DFT results

compound  space group  case  experiment  theory  remark  formation energy [eV atom⁻¹]
Sn<sub>4</sub>Hg<sub>3</sub>PbSe<sub>2</sub>Te<sub>6</sub>  Pm, no. 6  -  -  DFT-PBEsol  -  -0.24
Sc<sub>4</sub>FeZnAlGa  R3m, no. 160  -  -  DFT (r2SCAN)  -  -0.38
VTi2SiC4  P3m1  -  -  hybrid DFT (HSE06)  doubtful: it includes the strain energy of another functional's geometry  -0.15
ordered Mg<sub>0.4</sub>Hg<sub>0.6</sub>Se<sub>0.2</sub>S<sub>0.2</sub>Te<sub>0.6</sub>  C222<sub>1</sub>, no. 20  -  -  DFT (r2SCAN)  -  -0.53
MnRu2Co3  C2/m  -  -  MACE-MPA-0 (machine-learned potential)  -  0.14
intermetallic AlYAg<sub>2</sub>  Fm-3m, no. 225  -  -  PET-OMAD-S (machine-learned potential)  -  -0.36
ordered GaP<sub>0.5</sub>As<sub>0.25</sub>Sb<sub>0.25</sub>  P3m1, no. 156  -  -  DFT-PBEsol  -  -0.25
Pt9AlSn2  P4/mmm  -  -  MACE-MPA-0 (machine-learned potential)  -  -0.50
CoPt5  P4/mmm  -  -  DFT (r2SCAN)  doubtful  -0.07
intermetallic Cu<sub>4</sub>Ag<sub>3</sub>Sn<sub>3</sub>  P3m1, no. 156  -  -  DFT-PBEsol  -  0.12
barium titanium selenide BaTiSe<sub>3</sub>  I4/mcm, no. 140  -  -  hybrid DFT (HSE06)  doubtful: it includes the strain energy of another functional's geometry  -1.61
CrB-type YGe  -  -  -  hybrid DFT (HSE06)  doubtful: it includes the strain energy of another functional's geometry  -1.00
ordered Cd<sub>0.125</sub>Mg<sub>0.875</sub>S<sub>0.75</sub>Se<sub>0.25</sub>  P3m1, no. 156  -  -  PBEsol+D3(BJ)  doubtful: it includes the strain energy of another functional's geometry  -1.30
HfRh4In2Si  P4/mmm  -  -  rMS-RPBEl  doubtful: it includes the strain energy of another functional's geometry  -0.61
ScPd6Ge2  P-62m  -  -  DFT-PBEsol  -  -0.60
intermetallic Au<sub>5</sub>Ni<sub>4</sub>  C2/m, no. 12  spins ferromagnetic  -  BEEF-vdW  doubtful: it includes the strain energy of another functional's geometry  0.17
CuTeBiSe  R3m, no. 160  -  -  rVV10  doubtful: it includes the strain energy of another functional's geometry  -0.01
Ga3SbSe2Te4  Pm  -  -  rSCAN  doubtful: it includes the strain energy of another functional's geometry  -0.30
BiSeCl  P21/m  -  -  r²SCAN+D3(BJ)  -  -0.77
intermetallic CaAg<sub>2</sub>Sn<sub>2</sub>  I4/mmm, no. 139  -  -  r²SCAN-L  doubtful: it includes the strain energy of another functional's geometry  -0.24
Ti4AuTl3  P4/mmm  -  -  SCAN+rVV10  doubtful: it includes the strain energy of another functional's geometry  -0.19
cesium plutonium chloride Cs<sub>2</sub>PuCl<sub>6</sub>  P-3m1, no. 164  -  formation enthalpy -1982 kJ/mol (single crystal, 298.15 K)  DFT-PBEsol  -  -2.01
CaCu4Sb2  P42/mnm  -  -  hybrid DFT (HSE06)  doubtful: it includes the strain energy of another functional's geometry  -0.33
Pb<sub>2</sub>MgNSb  P4/mmm, no. 123  -  -  hybrid DFT (HSE06)  doubtful: it includes the strain energy of another functional's geometry  0.10
lithium calcium chloride LiCaCl<sub>3</sub>  Cmc2<sub>1</sub>, no. 36  -  -  HSE06+D3(BJ)  doubtful: it includes the strain energy of another functional's geometry  -2.39
Ag2PbSSe2  Cmc21  -  -  DFT (r2SCAN)  -  -0.17
lead tin selenide PbSn<sub>4</sub>Se<sub>5</sub>  C2/m, no. 12  -  -  PET-OMat-S (machine-learned potential)  -  -0.46
CO<sub>2</sub>  Pa-3, no. 205  -  -  DFT (LDA)  doubtful: it includes the strain energy of another functional's geometry  -1.42
intermetallic Ir<sub>2</sub>Ni  Cmcm, no. 63  -  -  MACE-MPA-0 (machine-learned potential)  -  0.03
La3Cd2Sn2  Immm  -  -  DFT (r2SCAN)  -  -0.69
PuAl2  Fd-3m  -  formation enthalpy -141.9 kJ/mol  DFT-PBEsol  not the ground state  -0.44
ruthenium gallium germanide Ru<sub>3</sub>GaGe<sub>2</sub>  P6/mmm, no. 191  -  -  MACE-MPA-0 (machine-learned potential)  -  -0.07